Simulation summary

| formula | space group | case | experiment | functional | remark | net magnetic moment [μB/atom] |
|---|---|---|---|---|---|---|
| HfCo3P2 | P6/mmm | - | - | r²SCAN | - | 0.26 |
| ilmenite-type MnNiO3 | R-3 | +4.5% uniaxial strain along [1-100] | unstrained MnNiO3 (R-3): saturation moment per atom 0.152 μB (0 K) | GGA-PBE | not the ground state | 1.00 |
| Fe3In2 intermetallic | R-3m | (0001)-plane biaxial strain: -0.5% | - | GGA-PBEsol | - | 1.16 |
| LaCo2Ga2 intermetallic | P4/nmm | - | - | GGA-PBE | - | 0.00 |